First-principles data

Q: What does HSE06 on r2SCAN geometries give for molybdenum interstitial in amorphous Y2O3 (ensemble mean over amorphous models, lowest-energy site in each) (remark: not checked against measurements; a learned potential made the glass; an electronic state is unsure)?
A: The trap level E_t − E_v (3+/2+) is 3.63 eV and the trap level E_t − E_v (2+/1+) is 3.70 eV.

Task: estimate the HSE06 on r2SCAN geometries result for an extra Ge atom in amorphous La2O3 (mean over cells' lowest sites) (remark: not checked against measurements; a learned potential made the glass; this method may prefer other sites).
Answer: trap level E_t − E_v (4+/2+) 2.35 eV

Task: estimate the DD-RSH-CAM result for the point defect C_i in AlGaSb2 (space group P-4m2, #115) (ordered alloy) (remark: a charge may not be stable; a lower state may be missing; spin-orbit coupling matters here, and is left out; this method missed its lab check).
Answer: trap level E_t − E_v (1-/2-) 0.95 eV and trap depth E_c − E_t (1-/2-) 0.21 eV

Q: What does DD-RSH-CAM give for H on P's site in Ga3AlP4 (space group P-43m) (an ordered alloy)?
A: The trap level E_t − E_v (2+/0) is 0.90 eV and the trap depth E_c − E_t (2+/0) is 1.48 eV.

Task: estimate the HSE06 on r2SCAN geometries result for lanthanum interstitial in amorphous Si4O5N2 (ensemble mean over amorphous models, lowest-energy site in each) (remark: not checked against measurements; a learned potential made the glass).
Answer: trap level E_t − E_v (3+/1+) 1.59 eV

Task: estimate the G₀W₀@r2SCAN + r2SCAN relaxation energies result for the point defect Sn_Al in Al2MgO4 spinel (space group Fd-3m, #227) (remark: the host's gap may be too narrow; not converged with the cell's size; not checked against measurements).
Answer: trap level E_t − E_v (1+/1-) 6.37 eV

Q: What does r²SCAN give for the point defect Tc_Si in beta-Si3N4 (total spin moment of 0 μB in the -3 charge state and 1 μB in the -4 charge state, with a metastable structure in the -4 charge state) (remark: one charge is never the lowest (negative U); an unsure charge correction; one charge would lose its carrier to a band; this method missed its lab check)?
A: The trap level E_t − E_v (3-/4-) is 5.11 eV and the trap depth E_c − E_t (3-/4-) is -0.12 eV.

Task: estimate the HSE06 result for the point defect Au_Si in zircon-type HfSiO4 (remark: spin-orbit coupling matters here, and is left out; less sure for a partly filled d or f shell; the host's gap may be too narrow).
Answer: trap level E_t − E_v (1+/0) 1.18 eV, donor ionization energy (1+/0) 6.07 eV, acceptor ionization energy (0/1-) 2.05 eV, trap depth E_c − E_t (0/1-) 5.20 eV, trap level E_t − E_v (1-/2-) 3.72 eV and trap depth E_c − E_t (1-/2-) 3.53 eV

Task: estimate the r2SCAN with HSE06 band edges result for the point defect Pd_Ti in rhombohedral TiBaO3 (remark: less sure for a partly filled d or f shell; a lower state may be missing; the host's gap is unsure).
Answer: trap level E_t − E_v (2-/3-) 3.48 eV and trap depth E_c − E_t (2-/3-) 0.48 eV

Q: What does r2SCAN+rVV10 with HSE06 band edges + a hydrogenic model with r2SCAN's band mass give for K on Ge's site in Ge4Se3S (space group P-1) (an ordered alloy, on the 2i site with 1 S + 2 Se neighbours at a mean 2.53 Å) (remark: this method missed its lab check)?
A: The acceptor ionization energy (0/1-) is 0.04 eV and the trap depth E_c − E_t (0/1-) is 1.41 eV.

Task: estimate the DD-r2SCAN result for the Ta_Hf–C_O complex in HfO2 (space group Pca2_1, #29) (ground-state structure at each charge state q) (remark: its two charges lie on unlike sites or axes; not checked against measurements).
Answer: trap level E_t − E_v (3+/1-) 3.21 eV, linear pressure coefficient of ε(+3/-1) − E_VBM -1 meV/GPa and d[E_C − ε(+3/-1)]/dP 12 meV/GPa

Task: estimate the r²SCAN result for the point defect Au_C in C (space group Fd-3m, #227) (spin state with total moment 1 μB for defect charge +2 and 2 μB for defect charge +1) (remark: the spin is unsure; this method missed its lab check).
Answer: trap level E_t − E_v (2+/1+) 0.27 eV and trap depth E_c − E_t (2+/1+) 4.09 eV

Q: What does G₀W₀@r2SCAN + r2SCAN relaxation energies give for the point defect Re_Sr in cubic TiSrO3 (space group Pm-3m, #221) (remark: spin-orbit coupling matters here, and is left out; less sure for a partly filled d or f shell; an unsure finite-size correction; the host's gap is unsure; not converged with the cell's size; not checked against measurements)?
A: The trap level E_t − E_v (5+/4+) is 1.27 eV.

Task: estimate the HSE06 result for Fe on Al's site in rhombohedral LaAlO3 (space group R-3c) (net spin 3 μB at charge +2 and 2 μB at charge +1) (remark: the spin is unsure).
Answer: trap level E_t − E_v (2+/1+) 0.87 eV and trap depth E_c − E_t (2+/1+) 4.59 eV

Task: estimate the rev-vdW-DF2 result for complex of Ni_W and a nearby H adatom in unsupported monolayer 2H-WS2 (remark: such values missed their lab check).
Answer: trap level E_t − E_v (1+/0) 0.23 eV, donor ionization energy (1+/0) 1.63 eV, (+1/0) charge transition level relative to the vacuum level -5.70 eV, acceptor ionization energy (0/1-) 1.22 eV, trap depth E_c − E_t (0/1-) 0.64 eV and (0/-1) charge transition level relative to the vacuum level -4.71 eV

Task: estimate the r2SCAN with HSE06 band edges + a polaron self-interaction correction result for the point defect Sc_Zr in ZrHfO4 (space group P2_1, #4) (ordered alloy) (remark: less sure for a partly filled d or f shell; a charge may not be stable; the host's gap may be too narrow; this method missed its lab check).
Answer: trap level E_t − E_v (1+/0) 0.87 eV, donor ionization energy (1+/0) 4.84 eV, acceptor ionization energy (0/1-) 0.88 eV and trap depth E_c − E_t (0/1-) 4.83 eV

Task: estimate the HISS result for the point defect Ir_Al in wurtzite AlN (spin state with total moment 1 μB for defect charge -3 and 0 μB for defect charge -4) (remark: an unsure charge correction; this method missed its lab check).
Answer: trap level E_t − E_v (3-/4-) 6.27 eV and trap depth E_c − E_t (3-/4-) 0.35 eV

Q: What does DD-r2SCAN give for Bi on Si's site next to interstitial Cl in diamond cubic Si (space group Fd-3m) (net spin 1 μB at charge +1 and 0 μB at charge 0) (remark: it has rearranged away from the named sites; one charge is never the lowest (negative U); the pair isn't bound at some charges)?
A: The trap level E_t − E_v (1+/0) is 0.45 eV and the donor ionization energy (1+/0) is 0.70 eV.

Q: What does HSE06 give for the point defect Al_i in 2H-MoTe2 (space group P6_3/mmc, #194) (remark: a lower state may be missing; may be too deep; this method missed its lab check)?
A: The acceptor ionization energy (0/1-) is 0.41 eV and the trap depth E_c − E_t (0/1-) is 0.80 eV.

Q: What does DD-RSH-CAM give for the point defect Cr_i in B-Nb2O5 (remark: a lower state may be missing; less sure for a partly filled d or f shell; this method missed its lab check)?
A: The trap level E_t − E_v (1+/0) is 4.61 eV and the donor ionization energy (1+/0) is 0.21 eV.

Q: What does DD-r2SCAN give for the point defect Li_Be in wurtzite BeO (space group P6_3mc, #186) (spin state with total moment 2 μB for defect charge +1 and 1 μB for defect charge 0)?
A: The trap level E_t − E_v (1+/0) is 1.23 eV and the donor ionization energy (1+/0) is 10.49 eV.

Q: What does rev-vdW-DF2 give for free-standing ML β-ZrNCl containing one P_N point defect (remark: one charge is never the lowest in HSE06 (negative U); such values missed their lab check)?
A: The trap level E_t − E_v (2+/1+) is 1.11 eV, the trap depth E_c − E_t (2+/1+) is 0.80 eV, the (+2/+1) charge transition level relative to the vacuum level is -5.77 eV, the trap level E_t − E_v (1+/0) is 0.29 eV, the donor ionization energy (1+/0) is 1.62 eV and the (+1/0) charge transition level relative to the vacuum level is -6.58 eV.

Task: estimate the r2SCAN+rVV10 with HSE06 band edges + a hydrogenic model with r2SCAN's band mass result for the point defect Mg_i in rhombohedral Bi2Te3 (remark: a lower state may be missing; spin-orbit coupling matters here, and is left out; this method missed its lab check).
Answer: trap level E_t − E_v (2+/1+) 0.84 eV, trap depth E_c − E_t (2+/1+) 0.00 eV, trap level E_t − E_v (1+/0) 0.84 eV and donor ionization energy (1+/0) 0.00 eV

Q: What does HSE06 + a hydrogenic model with r2SCAN's band mass give for the point defect Li_i in alpha-Sb2Te3 (remark: an unsure finite-size correction; a lower state may be missing; spin-orbit coupling matters here, and is left out; this method missed its lab check)?
A: The trap level E_t − E_v (1+/0) is 0.47 eV and the donor ionization energy (1+/0) is 0.00 eV.

Q: What does HSE06 give for a substitutional vanadium impurity at the Al site in Al3InAs4 (space group P-43m, #215) (ordered alloy) (remark: less sure for a partly filled d or f shell; this method missed its lab check)?
A: The acceptor ionization energy (0/1-) is 1.43 eV and the trap depth E_c − E_t (0/1-) is 0.72 eV.

Task: estimate the DD-r2SCAN result for the P_Si–Mg_Si complex in 4H-SiC (ground-state structure at each charge state q) (remark: not checked against measurements).
Answer: acceptor ionization energy (0/1-) 0.99 eV, linear pressure coefficient of ε(0/-1) − E_VBM 1 meV/GPa and d[E_C − ε(0/-1)]/dP 2 meV/GPa

Task: estimate the HSEsol result for the Y_Ge–Al_Ge complex in quartz-type GeO2 (ground-state structure at each charge state q) (remark: the pair may not be bound; not checked against measurements).
Answer: trap level E_t − E_v (1-/2-) 3.20 eV, linear pressure coefficient of ε(-1/-2) − E_VBM -36 meV/GPa and d[E_C − ε(-1/-2)]/dP 81 meV/GPa

Q: What does r²SCAN give for the S_O–Na_Zn complex in wurtzite ZnO (space group P6_3mc, #186) (ground-state structure at each charge state q) (remark: one charge would lose its carrier to a band; not checked against measurements)?
A: The trap level E_t − E_v (3+/1+) is -0.18 eV, the linear pressure coefficient of ε(+3/+1) − E_VBM is -32 meV/GPa and the d[E_C − ε(+3/+1)]/dP is 42 meV/GPa.

Q: What does r²SCAN give for the V_O–F_O complex in α-Al2O3 (space group R-3c, #167) (total spin moment of 0 μB in the +3 charge state and 1 μB in the +2 charge state, with a metastable structure in the +3 charge state) (remark: the pair isn't bound at some charges; this method missed its lab check)?
A: The trap level E_t − E_v (3+/2+) is 2.18 eV and the trap depth E_c − E_t (3+/2+) is 4.97 eV.

Q: What does HSE06 give for Ge on P's site in GaAl3P4 (space group P-43m) (an ordered alloy) (remark: not checked against measurements)?
A: The trap level E_t − E_v (1+/0) is 0.24 eV, the donor ionization energy (1+/0) is 2.07 eV, the acceptor ionization energy (0/1-) is 0.73 eV and the trap depth E_c − E_t (0/1-) is 1.58 eV.

Q: What does HSE06 give for the point defect C_S in zinc-blende ZnS (remark: the host's gap may be too narrow)?
A: The trap level E_t − E_v (3+/2+) is 0.46 eV, the trap depth E_c − E_t (3+/2+) is 2.92 eV, the trap level E_t − E_v (1-/2-) is 1.95 eV and the trap depth E_c − E_t (1-/2-) is 1.43 eV.

Task: estimate the r2SCAN with HSE06 band edges result for the point defect Ni_Al in CuAu-ordered AlGaAs2 (ordered alloy) (remark: less sure for a partly filled d or f shell; a charge may not be stable; this method missed its lab check).
Answer: trap level E_t − E_v (1-/2-) 1.58 eV and trap depth E_c − E_t (1-/2-) 0.26 eV